Q: What does HSE06 hybrid DFT give for the (001) surface of BaSrCu2O4 (space group Amm2) (ending in O over Sr, from the bulk band edges)?
A: The electron affinity (EA) is 1.36 eV.

Task: estimate the r2SCAN meta-GGA result for the AgHg2BS4 (010) surface (space group #31) (2 S termination above 2 Hg, from the bulk band edges).
Answer: electron affinity (EA) 4.97 eV

Task: estimate the HSE06 hybrid DFT result for the Mg3WN4 (010) surface (space group #31) (Mg2N2 termination above MgWN, from the bulk band edges).
Answer: electron affinity (EA) 0.79 eV

Q: What does HSE06 hybrid DFT give for the K3(CO3)F (10-14) surface (space group #167) (K termination above O, from the bulk band edges)?
A: The electron affinity (EA) is -1.50 eV.

Task: estimate the HSE06 hybrid DFT result for the (100) surface of CoFeO(PO4) (space group Pnma) (ending in O over Fe, from the bulk band edges).
Answer: electron affinity (EA) 5.59 eV

Q: What does HSE06 hybrid DFT give for the YZr4O9 (203) surface (space group #1) (ZrO termination above O, from the bulk band edges)?
A: The electron affinity (EA) is 1.86 eV.

Q: What does HSE06 hybrid DFT give for the (100) surface of arsenopyrite (FeAsS) (S termination above Fe, from the bulk band edges)?
A: The electron affinity (EA) is 4.87 eV.

Task: estimate the r2SCAN meta-GGA result for the (010) surface of Ba2ZnO3 (space group C2/c) (ending in half a plane of Zn4O2 over Ba2O3, from the bulk band edges).
Answer: electron affinity (EA) 0.80 eV